Computed values

BaBe2ZnB2O6F2 (space group P-3), neutral B on the Be site (B_Be), 42-atom host supercell by HSE06 => calculated largest energy gap near the Fermi level 6.736 eV, calculated E_LUMO − E_HOMO 0.000 eV
SbNbO4 (space group C2/c) by r2SCAN => formation energy per atom -2.26 eV/atom
ordered Sn0.0625Si0.4375Ge0.5 (space group P-42m), neutral Si vacancy (V_Si) (site 1 of 4), 32-atom supercell, referenced to the pure elements by r2SCAN => formation enthalpy 2.67 eV
ordered Cd0.5Hg0.5S0.25Te0.75 (space group Pmm2), neutral Hg vacancy (V_Hg) (next to 4 Te), 32-atom host supercell by PBEsol => mean outward relaxation of the nearest neighbours around the defect -0.326 Å, maximum host-atom displacement 0.360 Å
Ga6Se5S, neutral Se vacancy (V_Se) (site 4 of 5) in a sheet, 36-atom host supercell by LDA => IP 5.55 eV
InGa6As5Sb2 (space group Imm2) by HSE06 => calculated largest energy gap near the Fermi level 0.486 eV, calculated E_LUMO − E_HOMO 0.486 eV
TiNbAl6 (space group C2/m) by r2SCAN => formation energy per atom -0.46 eV/atom
YInGaN3 (yttrium indium gallium nitride) (space group P21), (100) surface plane, 10.6 Å thick film by HSEsol => calculated E_gap 2.33 eV
GaAlS3 (gallium aluminum sulfide), neutral S vacancy (V_S) (next to 3 Al and 1 Ga) in a sheet, 20-atom supercell, referenced to the pure elements by BLYP (remark: doubtful: it includes the strain energy of another functional's geometry) => formation enthalpy 2.10 eV
Ta3IrRh2 intermetallic (space group P4/mmm), neutral Rh on the Ta site (Rh_Ta) (next to 8 Rh and 4 Ta), 24-atom supercell, referenced to the pure elements by SevenNet-l3i5 (machine-learned potential) => formation enthalpy -0.39 eV
Nb2Rh3Zn intermetallic (space group P4/mmm), neutral Zn vacancy (V_Zn), 24-atom supercell, referenced to the pure elements by MS0 (remark: doubtful: it includes the strain energy of another functional's geometry) => formation enthalpy 2.42 eV
Ta2Rh3 intermetallic (space group Fdd2), (010) surface plane, 6.6 Å thick film by LDA => work function 4.48 eV
Ti3Ta2C4 (space group C2/m), Pb substituting for Ta, 1 in 6 by r²SCAN-L (remark: doubtful: it includes the strain energy of another functional's geometry) => energy of substitution 5.10 eV
Y6Ta12ON23 (space group Cm) by r2SCAN => lattice parameter a 10.16 Å, unit cell dimension b 9.367 Å, c 10.32 Å
Ta4NbVN6 (tantalum niobium vanadium nitride) (space group P-6), neutral vanadium on the Ta site (site 3 of 3), 36-atom host supercell by PBEsol => density of states within about 0.4 eV of the Fermi energy 0.210 states/eV per atom
NiAsS (space group P213) by PBEsol+DMFT => largest persistent d-electron local moment in the paramagnet 0.132 μ_B, max. d-shell μ_inst 1.055 μ_B